Computed values

Formula & Symmetry & Theory & Calculated band gap [eV] & experiment \\
\hline
ordered In0.5Ga0.5As & I-42d, no. 122 & r2SCANh & 0.9 & In0.5Ga0.5As (alloy, F-43m): band gap 0.75 eV \\